Calculated properties

r2SCAN+rVV10 gives TlYSe<sub>2</sub> (#166) a magnetic moment per atom of 0.0 Bohr magnetons per atom. r²SCAN predicts that YCuGe<sub>2</sub> (#63) has a magnetic moment per atom of 0.0 Bohr magnetons per atom. r²SCAN gives ZnGa<sub>2</sub>S<sub>4</sub> (zinc thiogallate) (#111) a magnetic moment per atom of 0.0 Bohr magnetons per atom. r2SCAN+rVV10 gives AgCdTeI (#9) a magnetic moment per atom of 0.0 Bohr magnetons per atom. r²SCAN gives Pd5SnP (P4/mmm) a magnetic moment per atom of 0.0 Bohr magnetons per atom. r²SCAN predicts that Li<sub>2</sub>ReRu<sub>2</sub>Rh<sub>3</sub> (#187) (remark: the magnetic order is undecided) has a magnetic moment per atom of 0.1 Bohr magnetons per atom. r2SCAN+rVV10 gives Os2VGa (Fm-3m) a magnetic moment per atom of 0.0 Bohr magnetons per atom. r²SCAN predicts that AlTi4N3 (P63/mmc) has a magnetic moment per atom of 0.0 Bohr magnetons per atom. r²SCAN gives YAlGeO<sub>5</sub> (#55) a magnetic moment per atom of 0.0 Bohr magnetons per atom. r2SCAN+rVV10 predicts that Ti<sub>2</sub>Mo<sub>3</sub>Si<sub>3</sub> (#1) has a magnetic moment per atom of 0.0 Bohr magnetons per atom. r2SCAN+rVV10 gives YHBr (#166) a magnetic moment per atom of 0.0 Bohr magnetons per atom. r²SCAN predicts that RhTe (rhodium monotelluride) (#225) has a magnetic moment per atom of 0.0 Bohr magnetons per atom.